compound, space group, functional, result, experiment
CoMnF4, "C2/m, no. 12", r2SCAN+U, density 4.30 g/cc; signed distance to the hull of all other phases (positive above) 65 meV atom⁻¹, -
Rb2Pb(SeO4)2, "R-3m, no. 166", r2SCAN meta-GGA, density 5.20 g/cc; E_coh 3.80 eV per atom, -
antiperovskite Ca3PN, "Pnma, no. 62", DFT (PBE), density 2.60 g/cc; signed distance to the hull of all other phases (positive above) -94 meV atom⁻¹; E_coh 3.96 eV per atom, -
KCu3O4, "P4/mmm, no. 123", r2SCAN meta-GGA, density 4.23 g/cc; signed distance to the hull of all other phases (positive above) 36 meV atom⁻¹; E_coh 3.91 eV per atom, -
SrCo2TeO6, "P-31c, no. 163", r2SCAN+U, density 5.12 g/cc; signed distance to the hull of all other phases (positive above) 3 meV atom⁻¹, -
NaLaEuH6, P3, r2SCAN meta-GGA, density 4.41 g/cc; signed distance to the hull of all other phases (positive above) 5 meV atom⁻¹; E_coh 2.95 eV per atom, -
KWSbO6, "P1, no. 1", r2SCAN meta-GGA, density 5.95 g/cc; E_coh 5.15 eV per atom, "KWSbO6 (pyrochlore-related, Fd-3m): density 5.4886 g/cm³ (powder, calculated from X-ray cell)"
Zr5PtP, "Cc, no. 9", r2SCAN meta-GGA, density 7.63 g/cc; signed distance to the hull of all other phases (positive above) 107 meV atom⁻¹; E_coh 6.15 eV per atom; DOS at the Fermi level 0.79 per eV per atom, -
SrPb2Cl6, "P3, no. 143", r2SCAN+rVV10, density 5.20 g/cc; E_coh 3.72 eV per atom, -
NaSrO(OH), P4/nmm, r2SCAN+rVV10, density 3.45 g/cc; signed distance to the hull of all other phases (positive above) 110 meV atom⁻¹; E_coh 4.21 eV per atom, -
Ca3EuYbO5, "P4/nmm, no. 129", r2SCAN meta-GGA, density 6.13 g/cc; signed distance to the hull of all other phases (positive above) 15 meV atom⁻¹; E_coh 5.62 eV per atom; DOS at the Fermi level 0.31 per eV per atom, -
NpPd3Si2, Imma, DFT (PBE), density 9.92 g/cc; signed distance to the hull of all other phases (positive above) 95 meV atom⁻¹; E_coh 4.76 eV per atom; DOS at the Fermi level 1.13 per eV per atom, -
Rb2CeO3, "C2/m, no. 12", r2SCAN+rVV10, density 5.27 g/cc; signed distance to the hull of all other phases (positive above) -93 meV atom⁻¹; E_coh 5.04 eV per atom, "Rb2CeO3 (high-temperature, α-NaFeO2 type, R-3m): density 4.94 g/cm³ (powder)"
ScCl3, R-3, r2SCAN+rVV10, density 2.46 g/cc; E_coh 4.55 eV per atom, "density 2.4 g/cm³ (298 K), cohesive energy 4.45 eV per atom (heats of formation)"
Cd(OCN)2, "C2/m, no. 12", r2SCAN+rVV10, density 3.37 g/cc; signed distance to the hull of all other phases (positive above) 151 meV atom⁻¹; E_coh 5.16 eV per atom, -
Ta5Ga3C, "P63/mcm, no. 193", DFT (PBE), density 13.52 g/cc; signed distance to the hull of all other phases (positive above) -4 meV atom⁻¹; E_coh 6.66 eV per atom; DOS at the Fermi level 0.29 per eV per atom, -